Simulation summary

Task: estimate the HSE06-D3(BJ) on r2SCAN+rVV10 geometries result for a bilayer of HfSSe (S-Hf-Se from the bottom) on HfSe2 midway between AbC AcB and AbC BaC stacking (sites lettered from the bottom, anions in capitals, strained to a common lattice) (remark: not checked against measurements; sensitive to the layer spacing, which this method didn't relax).
Answer: relative stacking energy (AbC AcB set to zero) 19.58 meV per unit cell